When rhombohedral germanium telluride (under biaxial strain of +3% in the (0001) plane) is calculated with HSE06@PBE, the computed minimum vertical band gap is 0.707 eV.
We ran BLYP on a two-dimensional structure of VSSe (both in-plane lattice constants changed by +1%) (remark: doubtful) and found that its CBM depth below vacuum is 5.46 eV.
We ran DFT-PBEsol on NaLaSn2O6 (I-42m) (under biaxial strain of +1% in the (110) plane) and found that its lattice constant a is 5.612 angstrom, its cell parameter along the c axis is 8.284 angstrom, its ρ is 6.305 g/cm3, its mean NN distance is 2.150 angstrom, its d_min(Na–first shell) is 2.598 angstrom and its largest Na–ligand distance in the first coordination shell is 2.806 angstrom.
When VFeNiSi (I-4m2) (under an applied pressure of 16 GPa) is calculated with PET-OMat-S (machine-learned potential), the volume per atom is 10.7 Å3/atom.
We ran rSCAN on SrFe2Bi2 (I4/mmm) and found that its magnetic moment per atom is 1.06 μB per atom.
We ran DFT-PBE on Cu3Au-type PtNi3 and found that its electronic density of states near the Fermi level (within about 0.2 eV) is 1.576 states/eV per atom, its spin polarisation of the electronic states near the Fermi level is -70.34 % and its highest spin magnetic moment among all atomic sites is 0.726 μB.
When VWCO (R3m) is calculated with r2SCAN+rVV10, the electronic density of states near the Fermi level (within about 0.2 eV) is 0.439 states/eV per atom and the average band velocity magnitude at E_F is 4.516 10⁵ m/s.
When Ba2H3NO6 (P-62m) (under biaxial strain of +2.4% in the (0001) plane) is calculated with DFT-PBEsol, the E_strain is 3.794 meV/atom and the average of the two in-plane principal stresses (tension taken as positive) is 2.238 GPa.
We ran DFT-PBEsol on InGa2Sb3 (C222) and found that its ρ is 5.621 g/cm3, its mean NN distance is 2.683 angstrom, its lattice constant a is 6.244 angstrom, its unit cell dimension b is 18.72 angstrom, its cell parameter along the c axis is 6.264 angstrom and its avg. NN distance at the Sb site (4 neighbors) is 2.708 angstrom.
We ran PBE+D3(BJ) on PtNbS2Se2 (P3m1) and found that its volume per atom is 19.3 Å3/atom.
When ZrNbTi2Si4 (Pmm2) (at 10 GPa) is calculated with DFT-PBEsol, the lattice constant a is 3.572 angstrom, the unit cell dimension b is 7.537 angstrom, the cell parameter along the c axis is 4.277 angstrom, the ρ is 5.657 g/cm3, the mean NN distance is 2.582 angstrom and the d_min(Nb–first shell) is 2.566 angstrom.
We ran rev-vdW-DF2 on Ta2W2Mo (Fmm2) and found that its electronic density of states near the Fermi level (within about 0.2 eV) is 0.561 states/eV per atom.